Computed values

Q: What does PBEsol on r2SCAN+rVV10 geometries give for a shorted capacitor of polar (Pca21) Hf0.5Zr0.5O2 (001) between O-ended RuO2(100) electrodes (8 cation planes thick, ordered alloy, rutile RuO2 strained to fit the film, abrupt single-domain model, polarization counted from cubic fluorite, with 1/2 O added for each outermost cation at its top interface, polarized away from the top interface) (remark: not checked against measurements; sensitive to spin; the film became distorted at an interface)?
A: The E⊥ in the film (normal to the film plane, negative if opposing P) is -9.6 MV/cm.

Task: estimate the r2SCAN molecular dynamics result for the recoil ejection of O from the surface of fluorinated bixbyite In2O3(111) (3.4 bridging F nm⁻²) (kick 25° from the outward normal at a random open azimuth to the O atom, which has 3 O-In bonds to the surface and lies 0.63 Å below the highest atom, 1.78 nm² cell at 0 K, one trajectory after a recoil of 7.707 eV).
Answer: potential energy change at 6.69 fs 1.16 eV, potential energy change at 13.16 fs 2.98 eV, potential energy change at 21.05 fs 4.47 eV, potential energy change at 32.16 fs 5.25 eV, potential energy change at 47.5 fs 5.92 eV and potential energy change at 67.94 fs 6.18 eV